HSE06 predicts that O vacancy with added N near the amorphous Al2O3/amorphous InGa3Zn2O8 interface (1.1 Å into the amorphous InGa3Zn2O8 from interface 1) (remark: one site in one model) has a net spin moment of the cell at charge -1 of 0.00 Bohr magnetons, a shortest bond distance from the N atom, to a neighbouring Ga, charge state -1 of 1.891 Å and an IAO charge on the nitrogen atom (q = -1) of -0.92 e. r2SCAN ΔSCF gives F on O's site next to Y on Ti's site in anatase TiO2 (I41/amd) (charge 0, atom: Y with 5 O at 2.12 to 2.23 Å and 1 F at 2.25 Å, part of the defect) (remark: such values missed their lab check, which had only other elements) an Y 3d core-level binding energy shift relative to substitutional Y on the Ti site in charge state -1 of 0.50 eV, an Y 3d BE shift due to initial-state effects, relative to the Y-on-Ti defect at q = -1 of 0.44 eV and a final-state component of the Y 3d CLS (vs. Y_Ti with q = -1) of 0.06 eV. HSE06 ΔSCF on HSE06+D3(BJ) geometries predicts that an S atom (bonded to 1 O at 1.53 Å and 3 Mo at 2.37 to 2.39 Å; 1.5 Å from the defect's centre; 1.3 Å into the monolayer MoS2 from the interface) at an O dangling bond (backed by one Al) (charge +1; 0.2 Å into the amorphous Al2O3 from the interface) in a stack of 1L MoS2 covered by amorphous Al2O3 (remark: atoms' shifts narrowly missed their lab check; one small model of the interface; atoms move off their sites) has a defect-induced shift in the S 2p binding energy of the same atom of 2.88 eV. r²SCAN gives a freestanding 0.69 nm (100) film of ZrN (Fm-3m) (3 atomic layers) a g(EF), electronic density of states per atom at the Fermi level of 0.329 states/(eV atom). HISS predicts that iridium at an interstitial site in alpha-quartz SiO2 (P3221) (net spin 2 μB at charge +1 and 1 μB at charge 0, in a metastable form at charge +1) (remark: such barriers missed their lab check, and real ones can be far lower) has a Marcus barrier for conduction-band electron capture by the +1 charge state of 0.46 eV and a Marcus-theory energy barrier to hole capture, initial charge 0 of 1.16 eV. ωB97M-V//ωB97X-D3(BJ) predicts that gaseous NF2Br (name: bromodifluoroamine) has an IP_vert of 11.45 eV. transition-state theory on r2SCAN+rVV10 (no better than guessing on published processes) predicts that the initial uptake of MoCl5 after the inhibitor butylphosphonic acid (100 Pa; a full layer wherever it stays) on clean Mo(110) vs. amorphous SiO2 with 4.1 OH/nm² (precursor at 10 Pa) (remark: this method missed its lab check on sticking probabilities; first steps on ideal surfaces, not a film's selectivity; one patch of a glass that a learned potential made; the limits are for a further step that takes 1 s or no time; the slab has a lower form; this approach missed its lab check on selectivity; uptake on SiO2 is rough) has a log10 uptake-rate ratio, Mo(110) over SiO2, at 250 °C (lower bound) of -33.0 and an upper bound of log_10(r_Mo(110)/r_SiO2), r = uptake rate, at 250 °C of 4.6. PBEsol on HSE06 geometries gives Al on Zr's site in monoclinic ZrO2 (P21/c) (charge 0, spin 1/2, about C1 symmetry, nucleus: Zr with 7 O at 2.05 to 2.32 Å, 2.32 Å from the atom with the most spin) (remark: a lower, rearranged state exists; the isotropic part is numerically unsure by about 3 MHz; the isotropic part lacks core polarization) an a_iso(⁹¹Zr) of 7.07 MHz.